Simulation summary

Q: What does LAK on r2SCAN geometries give for an O atom (bonded to 2 In and 1 Ga; 2.47 Å from the defect) at an O vacancy with one H 4.4 Å away (charge +1; as H on metal; the missing O was bonded to 1 In and 2 Ga; the metals nearest to the vacant site are Ga at 2.1 Å, Ga at 2.5 Å, In at 2.7 Å, In at 3.1 Å and Ga at 3.2 Å) in amorphous In-Ga oxide (In:Ga = 2:1) (remark: such values missed their lab check; a learned potential made the glass)?
A: The ¹⁷O QCC (C_Q) is 4.33 MHz.

Task: estimate the LAK on r2SCAN geometries result for an O atom (bonded to 3 Ga at 1.85 to 1.96 Å) in indium gallium oxide (amorphous, 1 In per 5 Ga) (melt-quench model no. 5, without defects) (remark: such values missed their lab check; a learned potential made the glass).
Answer: ¹⁷O QCC (C_Q) 6.16 MHz

Task: estimate the HSE06 on r2SCAN geometries result for an O atom (bonded to 2 In and 1 Zn; to 3 In and 1 Zn without the defect; 2.87 Å from the defect) at an O vacancy holding two H (charge +2; as one H on metal and a hydroxyl; the missing O was bonded to 1 In and 2 Zn; nearest metals Zn at 1.9 Å, Zn at 2.0 Å, In at 2.2 Å, Zn at 2.7 Å and Zn at 3.1 Å) in a-InGaZnO (In:Ga:Zn = 5:1:6) (remark: such values missed their lab check; a learned potential made the glass).
Answer: ¹⁷O QCC (C_Q) 2.41 MHz

Task: estimate the LAK on r2SCAN geometries result for an O atom (bonded to 1 In and 2 Zn; to 2 In and 2 Zn without the defect; 3.11 Å from the defect) at an O vacancy with two H 3.6 and 3.9 Å away (charge +2; as one H on metal and a hydroxyl; the missing O was bonded to 1 In and 3 Zn; the metals nearest to the vacant site are Zn at 1.7 Å, Zn at 2.2 Å, Zn at 2.2 Å, In at 2.5 Å and Zn at 3.0 Å) in a-InGaZnO (In:Ga:Zn = 2:1:3) (remark: such values missed their lab check; a learned potential made the glass).
Answer: ¹⁷O QCC (C_Q) -3.46 MHz

Q: What does HSE06 on r2SCAN geometries give for an O atom (bonded to 1 In, 2 Ga and 1 Zn; 2.48 Å from the defect) at an O vacancy holding one H (charge -1; as H on metal; the missing O was bonded to 1 In, 1 Ga and 1 Zn; nearest metals Ga at 1.7 Å, Zn at 1.7 Å, In at 2.4 Å, Ga at 2.6 Å and In at 2.9 Å) in non-crystalline InGaZnO4 (remark: such values missed their lab check; a learned potential made the glass; it may ionize in a larger cell; metals trap two of the electrons, and in HSE06 such forms are almost never as stable as charge +1)?
A: The ¹⁷O QCC (C_Q) is -2.26 MHz.

Q: What does r2SCAN with semicore states give for an O atom (bonded to 4 In at 2.13 to 2.35 Å) in a-InGaZnO (In:Ga:Zn = 4:1:1) (melt-quench model no. 5, without defects) (remark: such values missed their lab check; a learned potential made the glass; the sign means little, as η is near 1)?
A: The ¹⁷O QCC (C_Q) is 2.66 MHz.

Q: What does LAK on r2SCAN geometries give for an O atom (bonded to 1 Ga and 3 Zn; 3.19 Å from the defect) at interstitial H (charge -1; as H on metal; nearest metals Zn at 1.8 Å, In at 2.0 Å, Zn at 2.6 Å, Ga at 2.8 Å and Ga at 2.9 Å) in amorphous In-Ga-Zn oxide (In:Ga:Zn = 1:3:2) (remark: such values missed their lab check; a learned potential made the glass; usually not the lowest form at this charge)?
A: The ¹⁷O QCC (C_Q) is -1.98 MHz.

Task: estimate the HSE06 on r2SCAN geometries result for an O atom (bonded to 2 Ga and 1 Zn; 2.88 Å from the defect) at interstitial H (charge -1; as H on metal; nearest metals Ga at 1.6 Å, Ga at 2.5 Å, Zn at 2.7 Å, Ga at 2.8 Å and Zn at 3.0 Å) in amorphous Ga-Zn oxide (Ga:Zn = 1:1) (remark: such values missed their lab check; a learned potential made the glass; usually not the lowest form at this charge; includes a lasting rearrangement of the glass).
Answer: ¹⁷O QCC (C_Q) 4.10 MHz

Task: estimate the r2SCAN result for an O atom (bonded to 3 In and 1 Zn; 2.78 Å from the defect) at an O vacancy (charge +2; the missing O was bonded to 2 In, 1 Ga and 1 Zn; nearest metals In at 2.1 Å, Ga at 2.4 Å, In at 2.7 Å, Zn at 2.7 Å and In at 3.5 Å) in a-InGaZnO (In:Ga:Zn = 2:1:1) (remark: such values missed their lab check; a learned potential made the glass; the sign means little, as η is near 1).
Answer: ¹⁷O QCC (C_Q) 1.94 MHz and asymmetry parameter of the nuclear quadrupole interaction 0.97

Q: What does HSE06 on r2SCAN geometries give for an O atom (bonded to 4 In; 3.78 Å from the defect) at interstitial H (charge -1; as a hydroxyl; nearest metals In at 2.5 Å, In at 2.6 Å, In at 2.7 Å, In at 2.9 Å and In at 3.0 Å) in non-crystalline In2O3 (remark: such values missed their lab check; a learned potential made the glass; it may ionize in a larger cell; metals trap two of the electrons, and in HSE06 such forms are almost never as stable as charge +1)?
A: The ¹⁷O QCC (C_Q) is 2.45 MHz.

Q: What does r2SCAN with semicore states give for an O atom (bonded to 2 In and 2 Zn at 2.05 to 2.12 Å) in amorphous In-Zn oxide (In:Zn = 1:1) (defect-free, quenched sample 5) (remark: such values missed their lab check; a learned potential made the glass)?
A: The ¹⁷O QCC (C_Q) is -2.93 MHz.

Q: What does HSE06 on r2SCAN geometries give for an O atom (bonded to 1 In and 2 Ga; 3.76 Å from the defect) at an O vacancy holding two H (charge +2; as one H on metal and a hydroxyl; the missing O was bonded to 2 In and 1 Ga; nearest metals Ga at 1.9 Å, In at 2.7 Å, Ga at 3.0 Å, Ga at 3.2 Å and In at 3.4 Å) in indium gallium oxide (amorphous, 1 In per 2 Ga) (remark: such values missed their lab check; a learned potential made the glass)?
A: The ¹⁷O QCC (C_Q) is 5.96 MHz.

Q: What does HSE06 on r2SCAN geometries give for an O atom (bonded to 3 Ga; 3.55 Å from the defect) at interstitial H (charge -1; as a hydroxyl; nearest metals Ga at 2.4 Å, Ga at 2.4 Å, Ga at 2.6 Å, Ga at 2.6 Å and Ga at 2.6 Å) in non-crystalline Ga2O3 (remark: such values missed their lab check; a learned potential made the glass; metals trap two of the electrons; includes a lasting rearrangement of the glass)?
A: The ¹⁷O QCC (C_Q) is 5.05 MHz.

Task: estimate the r2SCAN result for an O atom (bonded to 4 In; 3.44 Å from the defect) at an O vacancy holding two H (charge +2; as one H on metal and a hydroxyl; the missing O was bonded to 3 In and 1 Ga; nearest metals Ga at 1.8 Å, In at 2.2 Å, In at 2.5 Å, In at 2.8 Å and In at 3.6 Å) in a-InGaZnO (In:Ga:Zn = 10:1:1) (remark: such values missed their lab check; a learned potential made the glass; includes a lasting rearrangement of the glass).
Answer: ¹⁷O QCC (C_Q) -3.19 MHz and asymmetry parameter of the nuclear quadrupole interaction 0.10

Q: What does r2SCAN give for an O atom (neighbours Ga at 1.79 Å (which has 4 O), Ga at 1.95 Å (4 O), Zn at 1.99 Å (4 O); 2.53 Å from the defect) at an O vacancy holding one H (charge -1; as H on metal; the missing O was bonded to 3 Ga; nearest metals Ga at 1.5 Å, Ga at 2.0 Å, Zn at 2.7 Å, Ga at 2.8 Å and Zn at 3.4 Å) in gallium zinc oxide (amorphous, 2 Ga per 1 Zn) (remark: such values missed their lab check; a learned potential made the glass; metals trap two of the electrons)?
A: The ¹⁷O QCC (C_Q) is 5.97 MHz and the asymmetry parameter of the nuclear quadrupole interaction is 0.51.

Q: What does r2SCAN give for an O atom (bonded to 1 In, 1 Ga and 1 Zn; 2.72 Å from the defect) at an O vacancy with one H 2.1 Å away (charge -1; as H on metal; the missing O was bonded to 3 In; the metals nearest to the vacant site are In at 1.8 Å, In at 2.1 Å, In at 2.5 Å, In at 3.7 Å and In at 3.7 Å) in amorphous In-Ga-Zn oxide (In:Ga:Zn = 3:1:2) (remark: such values missed their lab check; a learned potential made the glass; the structure isn't a minimum in HSE06; it may ionize in a larger cell; metals trap two of the electrons, and in HSE06 such forms are almost never as stable as charge +1)?
A: The ¹⁷O QCC (C_Q) is -5.07 MHz and the asymmetry parameter of the nuclear quadrupole interaction is 0.60.

Q: What does LAK on r2SCAN geometries give for an O atom (bonded to 2 Ga and 1 Zn; 3.84 Å from the defect) at interstitial H (charge -1; as a hydroxyl; nearest metals Zn at 2.4 Å, Zn at 2.6 Å, Ga at 2.7 Å, In at 2.7 Å and In at 3.0 Å) in a-InGaZnO (In:Ga:Zn = 3:2:1) (remark: such values missed their lab check; a learned potential made the glass; metals trap two of the electrons, and in HSE06 such forms are almost never as stable as charge +1; includes a lasting rearrangement of the glass)?
A: The ¹⁷O QCC (C_Q) is 5.82 MHz.

Q: What does LAK on r2SCAN geometries give for an O atom (bonded to 2 In and 2 Zn; 3.03 Å from the defect) at an O vacancy holding one H (charge +1; as H on metal; the missing O was bonded to 2 In and 2 Zn; nearest metals Zn at 1.9 Å, Zn at 2.0 Å, In at 2.2 Å, In at 2.4 Å and Ga at 3.3 Å) in a-InGaZnO (In:Ga:Zn = 5:1:3) (remark: such values missed their lab check; a learned potential made the glass)?
A: The ¹⁷O QCC (C_Q) is 2.32 MHz.

Q: What does r2SCAN with semicore states give for an O atom (bonded to 4 In at 2.15 to 2.36 Å) in amorphous In-Ga oxide (In:Ga = 3:1) (defect-free, quenched sample 7) (remark: such values missed their lab check; a learned potential made the glass)?
A: The ¹⁷O QCC (C_Q) is 2.32 MHz.

Q: What does LAK on r2SCAN geometries give for an O atom (bonded to 1 In, 1 Ga and 1 Zn; 2.86 Å from the defect) at an O vacancy holding one H (charge +1; as H on metal; the missing O was bonded to 1 In, 1 Ga and 2 Zn; nearest metals Zn at 1.9 Å, Zn at 2.0 Å, Ga at 2.1 Å, In at 2.4 Å and In at 3.3 Å) in a-InGaZnO (In:Ga:Zn = 2:3:1) (remark: such values missed their lab check; a learned potential made the glass)?
A: The ¹⁷O QCC (C_Q) is 4.16 MHz.

Task: estimate the r2SCAN result for an O atom (bonded to 4 In; 3.15 Å from the defect) at interstitial H (charge +1; as a hydroxyl; nearest metals In at 2.7 Å, In at 2.8 Å, Zn at 2.8 Å, In at 2.9 Å and In at 3.1 Å) in indium zinc oxide (amorphous, 2 In per 1 Zn) (remark: such values missed their lab check; a learned potential made the glass).
Answer: ¹⁷O QCC (C_Q) 2.78 MHz and asymmetry parameter of the nuclear quadrupole interaction 0.36

Q: What does LAK on r2SCAN geometries give for an O atom (bonded to 2 In and 2 Zn at 2.02 to 2.33 Å) in indium zinc oxide (amorphous, 1 In per 2 Zn) (melt-quench model no. 3, without defects) (remark: such values missed their lab check; a learned potential made the glass)?
A: The ¹⁷O QCC (C_Q) is 1.56 MHz.

Task: estimate the HSE06 on r2SCAN geometries result for an O atom (bonded to 1 In and 2 Ga; to 2 In and 2 Ga without the defect; 2.91 Å from the defect) at interstitial H (charge -1; as a hydroxyl; nearest metals Ga at 2.3 Å, Ga at 2.6 Å, In at 2.6 Å, Ga at 2.6 Å and In at 2.7 Å) in amorphous In-Ga oxide (In:Ga = 1:1) (remark: such values missed their lab check; a learned potential made the glass; metals trap two of the electrons, and in HSE06 such forms are almost never as stable as charge +1; includes a lasting rearrangement of the glass).
Answer: ¹⁷O QCC (C_Q) 5.44 MHz

Task: estimate the LAK on r2SCAN geometries result for an O atom (bonded to 1 Ga and 3 Zn; 2.93 Å from the defect) at interstitial H (charge +1; as a hydroxyl; nearest metals Zn at 2.3 Å, Zn at 2.4 Å, Zn at 2.5 Å, Ga at 2.8 Å and Zn at 2.8 Å) in amorphous In-Ga-Zn oxide (In:Ga:Zn = 1:3:6) (remark: such values missed their lab check; a learned potential made the glass).
Answer: ¹⁷O QCC (C_Q) -3.66 MHz